Calculated properties

| Compound | Symmetry | Case | Functional | ρph(77 K) from Ziman's formula (r2SCAN, with any SOC correction) [uOhm cm] |
|---|---|---|---|---|
| orthorhombic Hf2NbAl | No. 63 | - | the Boltzmann equation for a metal (r2SCAN, scaled by Ziman's formula, with PBEsol's spin-orbit correction) | 15.55 |
| tetragonal CuGa2Te4 | No. 121 | - | the Boltzmann equation for a metal (r2SCAN, scaled by Ziman's formula, with PBEsol's spin-orbit correction) | 11.51 |
| tetragonal LaTa2Ir2 | No. 139 | - | the Boltzmann equation for a metal (r2SCAN, scaled by Ziman's formula, with PBEsol's spin-orbit correction) | 3.55 |
| orthorhombic HfTa3Ga2 | No. 42 | - | the Boltzmann equation for a metal (r2SCAN, scaled by Ziman's formula, with PBEsol's spin-orbit correction) | 8.11 |
| tetragonal HfSiTe (hafnium silicon telluride) | No. 129 | - | the Boltzmann equation for a metal (r2SCAN, scaled by Ziman's formula, with PBEsol's spin-orbit correction) | 2.11 |
| CuSbSe | Pmn21 | - | the Boltzmann equation for a metal (r2SCAN, scaled by Ziman's formula, with PBEsol's spin-orbit correction) | 11.17 |
| Ca3Ir4Ge4 | I-43m | - | the Boltzmann equation for a metal (r2SCAN, scaled by Ziman's formula, with PBEsol's spin-orbit correction) | 35.18 |
| tetragonal Hf8N5 | No. 115 | - | the Boltzmann equation for a metal (r2SCAN, scaled by Ziman's formula, with PBEsol's spin-orbit correction) | 10.03 |
| tetragonal Ta4Nb4W | No. 139 | spin-orbit: if heavy | the Boltzmann equation for a metal (r2SCAN, scaled by Ziman's formula, with PBEsol's spin-orbit correction) | 4.38 |
| tetragonal TaSiAs | No. 129 | - | the Boltzmann equation for a metal (r2SCAN, scaled by Ziman's formula, with PBEsol's spin-orbit correction) | 8.28 |
| rock-salt hafnium carbide | No. 225 | - | the Boltzmann equation for a metal (r2SCAN, scaled by Ziman's formula, with PBEsol's spin-orbit correction) | 1.09 |
| rhombohedral BiSc4Te3 | No. 160 | spin-orbit: if heavy | the Boltzmann equation for a metal (r2SCAN, scaled by Ziman's formula, with PBEsol's spin-orbit correction) | 10.00 |